Calculated properties

Al3 Ca2 Ir1 [P6$_{3}$/mmc, No. 194] by DFT (r2SCAN) → absolute value of eQV_zz/h at the aluminum nucleus 8.81 MHz, Al NQR frequency ν$_{NQR}$ (highest line) 2.56 MHz
Ba2 Ga1 Sr1 [P4/mmm, No. 123] by DFT (r2SCAN) → absolute value of eQV_zz/h at the strontium nucleus 12.6 MHz, Sr NQR frequency ν$_{NQR}$ (highest line) 2.11 MHz, zz component of the Ga electric-field-gradient tensor in its principal axis system -1.44 ×10²¹ V/m², EFG asymmetry parameter η at the Ga site 0.00, absolute value of eQV_zz/h at the gallium nucleus 5.96 MHz, Ga NQR frequency ν$_{NQR}$ (highest line) 2.98 MHz
As1 La2 Rh4 Sn3 [P-4m2, No. 115] by DFT (r2SCAN) → absolute value of eQV_zz/h at the arsenic nucleus 59.2 MHz, As NQR frequency ν$_{NQR}$ (highest line) 29.6 MHz
C16H18Au2Cl2S2 [P21/c] by r2SCAN+rVV10 → absolute value of eQV_zz/h at the chlorine nucleus 35.2 MHz, Cl NQR frequency ν$_{NQR}$ (highest line) 17.6 MHz
C$_{3}$H$_{6}$N$_{2}$O [I4$_{1}$/a, No. 88] by r2SCAN+rVV10 → absolute value of eQV_zz/h at the nitrogen nucleus 4.32 MHz, N NQR frequency ν$_{NQR}$ (highest line) 3.51 MHz
Cu1 In3 Mg3 Ni2 [P-62m, No. 189] by DFT (r2SCAN) → absolute value of eQV_zz/h at the nickel nucleus 5.72 MHz, Ni NQR frequency ν$_{NQR}$ (highest line) 2.86 MHz, zz component of the Cu electric-field-gradient tensor in its principal axis system 1.98 ×10²¹ V/m², EFG asymmetry parameter η at the Cu site 0.00, absolute value of eQV_zz/h at the copper nucleus 10.5 MHz, Cu NQR frequency ν$_{NQR}$ (highest line) 5.26 MHz
Ca1 Ga1 Pd4 Sn2 [R-3m, No. 166] by DFT (r2SCAN) → absolute value of eQV_zz/h at the gallium nucleus 11.3 MHz, Ga NQR frequency ν$_{NQR}$ (highest line) 5.63 MHz, zz component of the Sn electric-field-gradient tensor in its principal axis system 11.5 ×10²¹ V/m², EFG asymmetry parameter η at the Sn site 0.00
B3 Li1 O9 Sr1 Y2 [P321, No. 150] by DFT (r2SCAN) → absolute value of eQV_zz/h at the strontium nucleus 42.9 MHz, Sr NQR frequency ν$_{NQR}$ (highest line) 7.15 MHz, zz component of the Y electric-field-gradient tensor in its principal axis system -9.25 ×10²¹ V/m², EFG asymmetry parameter η at the Y site 0.96
ordered MgGa$_{0.5}$Al$_{1.5}$ [R-3m, No. 166] by DFT (r2SCAN) → absolute value of eQV_zz/h at the gallium nucleus 11.0 MHz, Ga NQR frequency ν$_{NQR}$ (highest line) 5.51 MHz, zz component of the Al electric-field-gradient tensor in its principal axis system 0.67 ×10²¹ V/m², EFG asymmetry parameter η at the Al site 0.99, absolute value of eQV_zz/h at the aluminum nucleus 2.39 MHz, Al NQR frequency ν$_{NQR}$ (highest line) 0.634 MHz
BaPr2ZnS5 [I4/mcm] by DFT (r2SCAN) → absolute value of eQV_zz/h at the zinc nucleus 8.59 MHz, Zn NQR frequency ν$_{NQR}$ (highest line) 2.58 MHz
F8 K2 Ti1 [C2/m, No. 12] by DFT (r2SCAN) → absolute value of eQV_zz/h at the titanium nucleus 11.2 MHz, Ti NQR frequency ν$_{NQR}$ (highest line) 2.38 MHz
La3Zn2In2 [C2/m] by DFT (r2SCAN) → absolute value of eQV_zz/h at the indium nucleus 199 MHz, In NQR frequency ν$_{NQR}$ (highest line) 30.5 MHz